reaction Ru(chd)(CO)* → Ru(CO)* + chd* on Ru(0001), chd: 1,3-cyclohexadiene / harmonic transition-state theory on rev-vdW-DF2 (remark: this method missed its lab check on barriers; an adsorbate's ring lies on the surface, and has nearly left its metal; close to its periodic image, so may depend on the cell's size; DFT didn't follow the whole path) / base-10 logarithm of the forward reaction rate constant in s⁻¹ at 200 °C 4.7 / base-10 logarithm of the forward reaction rate constant in s⁻¹ at 300 °C 6.2 / base-10 logarithm of the forward reaction rate constant in s⁻¹ at 400 °C 7.2
surface reaction CH₃CH₂I_ads → C₂H₅_ads + I_ads on Mo(110) with 2.9 × 10¹⁴ cm⁻² of preadsorbed (CH₃)₃CN, surface cell area 1.75 nm² / harmonic transition-state theory on rev-vdW-DF2 (remark: this method missed its lab check on clean surfaces' barriers) / base-10 logarithm of the forward reaction rate constant in s⁻¹ at 200 °C 9.6 / base-10 logarithm of the forward reaction rate constant in s⁻¹ at 300 °C 10.1 / base-10 logarithm of the forward reaction rate constant in s⁻¹ at 400 °C 10.5 / log10(k_rev/s⁻¹) at 300 °C, per site at unit coverages -6.9
reaction CpH* → (Cp)* + H* on Al-terminated D023-ZrAl3(110) / harmonic transition-state theory on rev-vdW-DF2 (remark: this method missed its lab check on barriers) / base-10 logarithm of the forward reaction rate constant in s⁻¹ at 200 °C 5.3 / base-10 logarithm of the forward reaction rate constant in s⁻¹ at 300 °C 6.7 / base-10 logarithm of the forward reaction rate constant in s⁻¹ at 400 °C 7.7 / log10(k_rev/s⁻¹) at 300 °C, per site at unit coverages 3.1 / log10 of the reaction probability per incident gas molecule at 300 °C -0.8
the reaction SiF2I* → SiFI* + F* on Co/Si-terminated CoSi2(110) / harmonic transition-state theory on r2SCAN+rVV10//rev-vdW-DF2 (remark: the same calculation in rev-vdW-DF2 missed its lab check on barriers) / base-10 logarithm of the forward reaction rate constant in s⁻¹ at 200 °C 3.4 / base-10 logarithm of the forward reaction rate constant in s⁻¹ at 300 °C 5.0 / base-10 logarithm of the forward reaction rate constant in s⁻¹ at 400 °C 6.2 / log10(k_rev/s⁻¹) at 300 °C, per site at unit coverages 9.5
dissociation of adsorbed CH₃NH₂ into CH₃NH* and H* on Si-terminated Mo₅Si₃(110) / harmonic transition-state theory on r2SCAN+rVV10//rev-vdW-DF2 (remark: the same calculation in rev-vdW-DF2 missed its lab check on barriers) / base-10 logarithm of the forward reaction rate constant in s⁻¹ at 200 °C 5.2 / base-10 logarithm of the forward reaction rate constant in s⁻¹ at 300 °C 6.4 / base-10 logarithm of the forward reaction rate constant in s⁻¹ at 400 °C 7.3 / log10(k_rev/s⁻¹) at 300 °C, per site at unit coverages -2.0 / log10 of the reaction probability per incident gas molecule at 300 °C -0.8
surface reaction IrCl(CO)₃(ads) + O(ads) → IrCl(CO)₂(ads) + CO₂(ads) on Ir(111) bearing 7.8 preadsorbed O per nm², surface cell area 1.03 nm² / harmonic transition-state theory on optB88-vdW//rev-vdW-DF2 (remark: the same calculation in rev-vdW-DF2 missed its lab check on clean surfaces' barriers; the barrier may be too high, as the path starts above the reactants' lowest state; the layer rearranges into a higher form than its reference, and a lower one may exist; the barrier may be too low, as DFT didn't follow the whole path; a lower path may have been missed; DFT didn't follow the whole path; may be too fast, as any rise to the separated fragments isn't counted) / log10 k_fwd (s⁻¹ per site, unit coverages) at 200 °C 1.5 / log10 k_fwd (s⁻¹ per site, unit coverages) at 300 °C 3.6 / log10 k_fwd (s⁻¹ per site, unit coverages) at 400 °C 5.0
reaction Rh(acac)(cod)* + O* → Rh(cyclo[CH2CH2CHCHCH2CHCHCH])(acac)* + OH* on Rh(111) precovered with 5.1 O per nm², 1.57 nm² cell, acac: acetylacetonate, cod: 1,5-cyclooctadiene / harmonic transition-state theory on rev-vdW-DF2 (remark: this method missed its lab check on clean surfaces' barriers; may be too fast, as any rise to the separated fragments isn't counted) / log10 k_fwd (s⁻¹ per site, unit coverages) at 200 °C 0.8 / log10 k_fwd (s⁻¹ per site, unit coverages) at 300 °C 2.9 / log10 k_fwd (s⁻¹ per site, unit coverages) at 400 °C 4.4
Co(CO)₂* → Co(CO)* + CO* on the Al/Co-terminated CoAl(110) surface with 13.2 preadsorbed Al atoms/nm², surface cell area 0.91 nm² / harmonic transition-state theory on r2SCAN+rVV10//rev-vdW-DF2 (remark: the same calculation in rev-vdW-DF2 missed its lab check on clean surfaces' barriers; the slab's lower magnetic state isn't used) / base-10 logarithm of the forward reaction rate constant in s⁻¹ at 200 °C 6.2 / base-10 logarithm of the forward reaction rate constant in s⁻¹ at 300 °C 7.4 / base-10 logarithm of the forward reaction rate constant in s⁻¹ at 400 °C 8.2 / log10(k_rev/s⁻¹) at 300 °C, per site at unit coverages 2.4
elementary step AlCl₃* → AlCl₂* + Cl* on NiAl(110) (Al/Ni termination) precovered with 3.7 cyclopentadienyl (Cp) per nm², surface cell area 1.64 nm² / harmonic transition-state theory on r2SCAN+rVV10//rev-vdW-DF2 (remark: the same calculation in rev-vdW-DF2 missed its lab check on clean surfaces' barriers; an adsorbed state may be short-lived; the saddle has no imaginary mode on a rigid slab; may be too fast, as any rise to the separated fragments isn't counted) / base-10 logarithm of the forward reaction rate constant in s⁻¹ at 200 °C 0.6 / base-10 logarithm of the forward reaction rate constant in s⁻¹ at 300 °C 2.5 / base-10 logarithm of the forward reaction rate constant in s⁻¹ at 400 °C 3.9
reaction Al(C2H5)2(hfac)* → Al(C2H5)(hfac)* + C2H5* on Al/Cu-terminated θ-CuAl2(101), hfac: hexafluoroacetylacetonate / harmonic transition-state theory on rev-vdW-DF2 (remark: this method missed its lab check on barriers; an earlier saddle may be higher; further bonds break past the saddle) / base-10 logarithm of the forward reaction rate constant in s⁻¹ at 200 °C 9.1 / base-10 logarithm of the forward reaction rate constant in s⁻¹ at 300 °C 9.9 / base-10 logarithm of the forward reaction rate constant in s⁻¹ at 400 °C 10.4 / log10(k_rev/s⁻¹) at 300 °C, per site at unit coverages 4.8 / log10 of the reaction probability per incident gas molecule at 300 °C 0.0
cleavage of RuF₅* into RuF₄* + F* on a RuAl(100) slab terminated by Al and pre-covered by 4.7 C₂H₅ per nm², surface cell area 1.07 nm² / harmonic transition-state theory on RPBE//rev-vdW-DF2 (remark: the layer rearranges into a higher form than its reference, and a lower one may exist; it may split as it lands; may be too fast, as any rise to the separated fragments isn't counted) / base-10 logarithm of the forward reaction rate constant in s⁻¹ at 200 °C 5.3 / base-10 logarithm of the forward reaction rate constant in s⁻¹ at 300 °C 6.7 / base-10 logarithm of the forward reaction rate constant in s⁻¹ at 400 °C 7.7
dissociation of adsorbed AlHF into AlF* and H* on Al-terminated Ni₂Al₃(101̄1) / harmonic transition-state theory on r2SCAN+rVV10//rev-vdW-DF2 (remark: the same calculation in rev-vdW-DF2 missed its lab check on barriers) / base-10 logarithm of the forward reaction rate constant in s⁻¹ at 200 °C 8.7 / base-10 logarithm of the forward reaction rate constant in s⁻¹ at 300 °C 9.5 / base-10 logarithm of the forward reaction rate constant in s⁻¹ at 400 °C 10.0 / log10(k_rev/s⁻¹) at 300 °C, per site at unit coverages 7.8